DFT results

Crystal; Case; Theory; Remark; pre-reactive complex energy relative to the separated reactants (free molecule and empty glass) [eV]
amorphous GeSe2; reaction Se-Se + HBr → Se-Br + H-Se of one molecule with one Se-Se bond, at one 2.35 Å bond picked as typical, with the attacked Se bonded to 1 Se and 1 Ge, and the leaving Se to 1 Se and 1 Ge at an angle of 91° to the bond; r2SCAN on r2SCAN+rVV10 geometries; "not checked against measurements; a learned potential made the glass; includes a lasting rearrangement of the glass"; 0.01